{"compound": "orthorhombic BiIrTe", "space_group": "#31", "method": "HSE", "computed band gap [eV]": 0.00}
{"compound": "cubic Pt7Cr", "space_group": "#225", "method": "r²SCAN", "density of states within about 0.2 eV of the Fermi level [states/eV per atom]": 1.412, "shear modulus (Hill average) [GPa]": 70.10, "Young's modulus (Hill average) [GPa]": 192.6, "elastic constant C11 [GPa]": 325.5, "elastic constant C12 [GPa]": 218.0, "elastic constant C44 [GPa]": 83.77}
{"compound": "monoclinic Pt5Mn3", "space_group": "#10", "system": "+1% biaxial strain in the (001) plane", "method": "PET-OMat-S (machine-learned potential)", "energy relative to the unstrained cell [meV/atom]": 2.609, "mean in-plane stress, positive in tension [GPa]": 2.858}
{"compound": "CaMgCo2Si2", "space_group": "P-3m1", "system": "at 9 GPa", "method": "r²SCAN", "lattice constant a [Å]": 3.948, "lattice constant c [Å]": 6.562, "density [g/cm³]": 4.469, "mean distance to the nearest neighbour [Å]": 2.441, "shortest distance from Mg to its first shell of neighbours [Å]": 2.461, "longest distance from Mg to its first shell of neighbours [Å]": 2.662}
{"compound": "rhombohedral ordered Sc0.25Al0.75N", "space_group": "#160", "system": "-1.5% biaxial strain in the (11-20) plane", "method": "AK13", "mean electron effective mass [m_e]": 1.77}
{"compound": "rutile VO2", "method": "AM05", "density of states within about 0.2 eV of the Fermi level [states/eV per atom]": 0.535, "spin polarisation near the Fermi level [%]": 84.13, "largest spin moment on one atom [μB]": 1.022}
{"compound": "FeMnPtAu5", "space_group": "Pmm2", "method": "SOGGA", "formation energy [eV/atom]": 0.05}
{"compound": "hexagonal ZnAgZr", "space_group": "#189", "system": "+2.4% shear strain between [0001] and [1-100]", "method": "r²SCAN", "density of states within about 0.2 eV of the Fermi level [states/eV per atom]": 0.755, "energy relative to the unstrained cell [meV/atom]": 1.516, "shear stress [GPa]": 1.118}
{"compound": "orthorhombic NiMnAu4Ge2S8", "space_group": "#38", "method": "GGA-PBEsol", "net magnetic moment [μB/atom]": 0.27}
{"compound": "monoclinic CrLi2I4", "space_group": "#12", "method": "PBEsol+DMFT", "largest lasting moment of a d shell in the paramagnet [μB]": 4.074, "largest instantaneous moment of a d shell [μB]": 4.135}
{"compound": "trigonal TlHgKCl6", "space_group": "#149", "method": "r²SCAN", "bulk modulus [GPa]": 17}
{"compound": "triclinic C7H7IN2O", "space_group": "#2", "method": "rVV10", "computed smallest direct gap [eV]": 1.800}